Computed values

According to LDA, polar orthorhombic Hf0.5Zr0.5O2 (space group Pca2₁) (biaxially strained (-3%) (011) film, single Hf16Zr16O64 SQS, coherent polarization reversal through the tetragonal structure) (remark: not checked against measurements) has a polarisation switching barrier of 45.6 meV per formula unit and a spontaneous polarization P_s (half the switched charge along c) of 61.4 μC/cm2.